Simulation summary

When B substituting for Si at the coincidence interface of B20 CoSi(001) with Ta-terminated WC-type TaN(0001) (solute at an Si site, 1.3 Å from the interface plane, 1.54 nm² of interface per solute atom, matching 8:21 surface unit cells, rotated 0°, TaN at -0.5% and -1.5% strain) is calculated with DFT-r2SCAN (remark: not checked against measurements; an idealized interface, with no sites tried inside the TaN; the host has moments that may be an artifact; the interface was relaxed in a higher electronic state), the segregation energy relative to a substitutional site in bulk CoSi (negative = favorable segregation) is -1.51 eV. We ran DFT-r2SCAN on C-for-Si substitution at the B20 CoSi(001)//O-terminated α-quartz SiO2(0001) coincidence interface (most compressed Si site substituted (one solute per 1.54 nm²), 8:7 commensurate cells, misorientation 0°, SiO2 strains 2.9% and 1.8%) (remark: not checked against measurements; an idealized interface, with no sites tried inside the SiO2; the partner has distorted; the host has moments that may be an artifact; the interface was relaxed in a higher electronic state) and found that its segregation energy relative to a substitutional site in bulk CoSi (negative = favorable segregation) is -1.74 eV.